Simulation summary

compound  space group  method  calculated change of the functional's gap to the half-Heusler form [eV]  change of volume to the half-Heusler form [%]
AsNiRh  P4/nmm  the relaxation of a second structure type (r²SCAN)  0.00  10.1
RbAuTe  P63/mmc  the relaxation of a second structure type (r²SCAN+rVV10)  0.00  -3.7